Computed values

| Compound | Symmetry | Functional | Remark | Result |
|---|---|---|---|---|
| Zr₆MnCo₁₂ZnAl₆ | #148 | DFT (PBEsol) | the magnetic order is undecided | maximum atomic magnetic moment μ_max 3.05 μB; μ_0M 0.10 T; abs(P(E_F)) 46 %; magnetic energy difference ΔE = E_other − E_FM (lowest-energy other order) 2 meV per magnetic atom |
| Li₅Nb₅Rh₅Tl₂In₃ | #160 | r²SCAN+rVV10 | - | shear modulus G 67 GPa; Young modulus 175 GPa |